Computed values

formula & space group & system & method & remark & result \\
\hline
Cu2SnBr6 & R-3 & sheet, 3 layers & HSE06+D3 & - & ionization energy 6.76 eV \\
Ni2VSi3 & P-4m2 & Bi_{Si} defect (site 1 of 3), 16.7% Bi substitution & PBEsol+SOC & doubtful: the average over energy may be far from the value at the Fermi level itself, and can even change the other way & density of states within about 0.4 eV of the Fermi level 0.718 states/eV per atom \\
La2Pd5Pt7Sb2 & Fmm2 & - & DFT (PBEsol) & - & energy of formation -0.54 eV/atom \\
CuSrSi3 & I4mm & neutral V_{Cu} defect, pure-element reservoirs, 25-atom supercell & hybrid DFT (HSE06) & doubtful: it includes the strain energy of another functional's geometry & defect formation energy 1.63 eV \\
VW3S4Te4 & P3m1 & As_{Te} defect (site 2 of 4), 1 out of 16 & r²SCAN+rVV10 & - & substitution energy 0.35 eV \\
Sn3HfS3Se5 & P3m1 & As_{S} defect (site 3 of 3), 1 out of 9 & HSE06+D3(BJ) & - & calculated widest gap near the Fermi level 0.537 eV; calculated gap between filled and empty levels 0.000 eV \\
RhIrSrO6 & P312 & - & rev-vdW-DF2 & doubtful: it includes the strain energy of another functional's geometry & energy of formation -1.41 eV/atom \\
BiSrO2Br (0 1 0) surface & P21/m & t_film = 8.5 Å & PBEsol+D3(BJ) & doubtful: it includes the strain energy of another functional's geometry & surface energy 0.78 J/m2 \\